Simulation summary

Cl substituting for Al at the Σ3 (111)[1-10] symmetric tilt grain boundary in CsCl-type NiAl, substituting on the most open Al site, one solute atom per 0.57 nm² / DFT (r2SCAN) (remark: not checked against measurements) / segregation energy from a substitutional site in bulk NiAl (negative if bound) -1.01 eV
Ni substituting for Al at the coincidence interface of NiAl(110) with two sheets of graphene, substituting on the most open Al site, one antisite atom per 1.04 nm², matched at 9:20 surface cells, rotated by 30°, graphene strained by 0.8% and -1.2% / r2SCAN+rVV10 (remark: not checked against measurements; an idealized interface, with no sites tried inside the graphene) / segregation energy from a substitutional site in bulk NiAl (negative if bound) 0.52 eV
substitutional P on Al sites at the NiAl(110)/O-terminated α-quartz SiO<sub>2</sub>(0001) coincidence interface, substitutional on Al (1.2 Å from the interface plane, one solute per 1.74 nm²), 15:8 commensurate cells, misorientation 30°, SiO<sub>2</sub> strains 2.9% and 0.8% / DFT (r2SCAN) (remark: not checked against measurements; an idealized interface, with no sites tried inside the SiO2; the partner has distorted) / segregation energy from a substitutional site in bulk NiAl (negative if bound) -0.97 eV
Cl substituting for Al at the metastable form of the coincidence interface of NiAl(110) with N-terminated wurtzite AlN(000-1), 1 solute per 0.93 nm², 8:11 surface unit cell match, twist angle 12.4°, AlN strain 3.7% and -2.7% / RPBE (remark: not checked against measurements; an idealized interface, with no sites tried inside the AlN; the clean interface may be only metastable; the solute relaxes over 1 Å off that site) / segregation energy from a substitutional site in bulk NiAl (negative if bound) (most stable site) -2.33 eV
Si substituting for Ni at the coincidence interface of NiAl(110) with Ta-terminated WC-type TaN(0001), on the most strongly compressed Ni site, 1.51 nm²/solute, 13:20 matched surface cells, rotated 16.1°, TaN strained by 1.5%/-0.6% / DFT (r2SCAN) (remark: not checked against measurements; an idealized interface, with no sites tried inside the TaN) / segregation energy from a substitutional site in bulk NiAl (negative if bound) 0.09 eV
Si substituting for Al at the coincidence interface of NiAl(110) with Si-terminated 3C-SiC(111), one solute atom per 1.16 nm², matched at 10:14 surface cells, rotated by 10.9°, SiC strained by 1.4% and -0.6% / DFT (r2SCAN) (remark: not checked against measurements; an idealized interface, with no sites tried inside the SiC) / segregation energy from a substitutional site in bulk NiAl (negative if bound) (most stable site) -0.55 eV
P substituting for Al at the coincidence interface of NiAl(110) with bcc Ta(110), area per solute 0.70 nm², surface cell ratio 2:3, relative rotation 0°, residual Ta strain 0.1% / 0.1% / DFT (r2SCAN) (remark: not checked against measurements; an idealized interface, with no sites tried inside the Ta) / segregation energy from a substitutional site in bulk NiAl (negative if bound) (most stable site) -0.75 eV